* HfIrAl2 (Cmcm): DFT-r2SCAN ρλ along the worst axis 30.2 ×10⁻¹⁶ Ω m²
* PtAgAu2 (P4/mmm): DFT-r2SCAN ρλ along the worst axis 12.3 ×10⁻¹⁶ Ω m²
* La2IrPdZn (P4/nmm): DFT-r2SCAN ρλ along the worst axis 54.3 ×10⁻¹⁶ Ω m²
* La2MnAgN (P4/mmm): DFT-r2SCAN ρλ along the worst axis 22.0 ×10⁻¹⁶ Ω m²
* BaLaZn4 (Imm2): DFT-r2SCAN ρλ along the worst axis 23.4 ×10⁻¹⁶ Ω m²
* YIn8 (I4/mmm): DFT-r2SCAN ρλ along the worst axis 15.9 ×10⁻¹⁶ Ω m²
* NbMo (Cmmm): DFT-r2SCAN ρλ along the worst axis 7.07 ×10⁻¹⁶ Ω m²
* NiIr3Zn4 (I4/mmm): DFT-r2SCAN ρλ along the worst axis 11.5 ×10⁻¹⁶ Ω m²
* CaNi2Ga5 (Immm): DFT-r2SCAN ρλ along the worst axis 20.1 ×10⁻¹⁶ Ω m²
* Ca6As2PS (P21/c): r2SCAN+rVV10 ρλ along the worst axis 366 ×10⁻¹⁶ Ω m², current spin polarisation P 98 %
* ScPtP (P-62m): DFT-r2SCAN ρλ along the worst axis 94.2 ×10⁻¹⁶ Ω m²
* IrPt4 (R-3m): DFT-r2SCAN ρλ along the worst axis 6.78 ×10⁻¹⁶ Ω m²
* AgIn2Se4 (P-42m): r2SCAN+rVV10 ρλ along the worst axis 67.7 ×10⁻¹⁶ Ω m²
* FePd (Pmma): DFT-r2SCAN ρλ along the worst axis 12.0 ×10⁻¹⁶ Ω m², current spin polarisation P 56 %
* TiFePd14 (P4/mmm): DFT-r2SCAN ρλ along the worst axis 14.1 ×10⁻¹⁶ Ω m², current spin polarisation P 4 %
* Mg8RuAg2 (Immm): DFT-r2SCAN ρλ along the worst axis 33.8 ×10⁻¹⁶ Ω m²